Simulation summary

Calculations on a Si atom (bonded to 3 O at 1.63 to 1.65 Å and 1 Si at 2.39 Å; 1.8 Å from the defect's centre; 0.1 Å into the amorphous SiO2 from the interface) at a Si vacancy (charge 0; 0.6 Å into the Si from the interface) in a stack of SiO2/Si(001) (model 3) with r2SCAN ΔSCF on HSE06 geometries (remark: atoms' shifts narrowly missed their lab check; one small model of the interface; includes a wider rearrangement of the stack; atoms move off their sites; the frozen core made Si's shifts 12% too large in test molecules) yield an E_B(Si 2p, with defect) − E_B(Si 2p, same atom without defect) of 3.18 eV.